TlI (thallium iodide), 2D sheet, biaxial strain ε$_{∥}$ = +4.5%; PBE0@PBE; conduction band minimum below the vacuum level: 2.08 eV
SnSSe, 2D sheet, biaxial strain ε$_{∥}$ = +1.2%; rev-vdW-DF2 (remark: doubtful); conduction band minimum below the vacuum level: 5.36 eV